Computed values

Crystal & Symmetry & Theory & Result \\
\hline
Nb4CN & I-4m2 & DFT (r2SCAN) & D_calc 7.843 g/cc; mean nearest-neighbour (NN) spacing 2.105 angstrom; unit-cell parameter a 4.399 angstrom; lattice parameter c 8.702 angstrom; average nearest-neighbor distance at the 3-coordinate Nb site 2.169 angstrom \\
Mg2PdAg & P4/mmm & DFT (PBEsol) & D_calc 6.567 g/cc; mean nearest-neighbour (NN) spacing 2.755 angstrom; unit-cell parameter a 3.187 angstrom; lattice parameter c 6.545 angstrom; average nearest-neighbor distance at the 14-coordinate Mg site 2.970 angstrom \\
Pt2Cu & I4/mmm & DFT (r2SCAN) & D_calc 17.85 g/cc; mean nearest-neighbour (NN) spacing 2.643 angstrom; unit-cell parameter a 2.733 angstrom; lattice parameter c 11.29 angstrom; average nearest-neighbor distance at the 12-coordinate Pt site 2.730 angstrom \\
Bi2Sn3Sb6 & R3m & DFT (r2SCAN) & D_calc 7.323 g/cc; mean nearest-neighbour (NN) spacing 3.009 angstrom; unit-cell parameter a 4.411 angstrom; lattice parameter c 60.74 angstrom; average first-shell bond length around the Sb site 3.074 angstrom \\